Simulation summary

SnHgAg₂Se₄ (I-4), no spin / r²SCAN+rVV10 / formation energy -0.27 eV atom⁻¹
orthorhombic Sb2Se3 (Pnma) / an optimally tuned hybrid (PBE-based, with a spin-orbit correction) / calculated lowest direct band gap minus fundamental band gap from the optimally tuned hybrid 0.04 eV
pyrochlore V₂Y₂O₇ (111) / RPBE / adsorption energy of OH calculated with the RPBE functional -0.42 eV / adsorption energy of OOH calculated with the RPBE functional 2.89 eV / difference in adsorption energies ΔΔE_ads(OH − OOH) at the RPBE level -3.309 eV
V₈InY₇O₃₂ (103) (I-4) / DFT-r2SCAN / surface energy σ 1.06 J m-2
Ta3GaB (Cmcm) / DFT-r2SCAN / total magnetic moment per atom 0.00 Bohr magnetons per atom
Co₃FeB₄ (Pm), element: Fe / DFT-r2SCAN / range of ⁵⁷Fe Mössbauer isomer shifts across sites 0.00 mm/s / ⁵⁷Fe quadrupole splitting 0.68 mm/s
InBiS (C2/m) / DFT-HSE06 / calculated electronic band gap 0.78 eV
LiCaN (Pnma) / DFT-r2SCAN / shear modulus G 43 GPa / tensile modulus 109 GPa
Al₃PtLu₃Ge₂ (P-62m) / DFT-r2SCAN / total magnetic moment per atom 0.00 Bohr magnetons per atom
Bi₄SnNa₅ (P4/mmm) / r²SCAN+rVV10 / elongation of the equilibrium crystal shape 1.31 / flatness of the equilibrium crystal shape 1 / average surface energy of the equilibrium crystal shape 0.43 J m-2 / formation energy ΔEf for a 5 nm crystallite -0.251 eV atom⁻¹ / sphericity (Wulff construction) 0.92
BiO(NO3) (Aem2) / DFT-r2SCAN / incompressibility 26 GPa
ZnNa₂GeS₄ (I-4) / DFT-r2SCAN / Eb (hydrogenic donor) 90.1 meV / effective donor Bohr radius aD 10.0 Å / static dielectric constant for point-charge screening 8.2
ZrNd₄N₅ (I4), neutral N monovacancy / DFT-r2SCAN (remark: 4f moments left out) / change in net spin moment caused by a single vacancy 0.00 μ_B
Al₃FeY₃Si₂ (P-62m) / DFT-r2SCAN / formation energy -0.65 eV atom⁻¹
BaSc2F8 (C2) / r²SCAN+rVV10 / total magnetic moment per atom 0.00 Bohr magnetons per atom
Sn2P2S6 (R-3) / G0W0@r²SCAN / calculated Eg (G0W0) 2.39 eV